Computed values

DFT (r2SCAN) run on copper zinc manganese selenide Cu₂ZnMn₂Se₄ [Fmm2] finished: calculated band gap = 1.21 eV